Calculations on Ti diffusion along the Σ5 (001) twist grain boundary in fcc Al with RPBE (remark: the same calculation in r2SCAN missed its lab check; may depend on the cell's width) yield a migration barrier of the pair of substitutional Ti and a vacancy on Al sites (along [310]) of 1.14 eV.